r²SCAN-L gives O6Pb2TaZr (space group R3m, rhombohedral) an average volume per atom of 14.0 Å³ per atom.